[r2SCAN meta-GGA] Ti4TaPd3 in Pmmm: elastic stiffness C11 = 198 GPa, elastic stiffness C12 = 161 GPa, elastic stiffness C13 = 108 GPa, elastic stiffness C22 = 207 GPa, elastic stiffness C23 = 135 GPa, elastic stiffness C33 = 229 GPa
[r2SCAN meta-GGA] C13H18N4O2 in P-1: r2SCAN Eg w/o SOC = 3.96 eV
[r2SCAN meta-GGA] Ba4MgIn2 in R-3m: barium 5p occupation number per atom = 6.0, occupied Ba 5p band centre relative to EF = -14.26 eV, indium 5s occupation number per atom = 1.7, occupied In 5s band centre relative to EF = -4.91 eV, indium 5p occupation number per atom = 3.4, occupied In 5p band centre relative to EF = -0.73 eV
[r2SCAN meta-GGA] BaCa2Zn2Sn2 in R-3m: ρ × λ (worst axis) = 127 ×10⁻¹⁶ Ω m²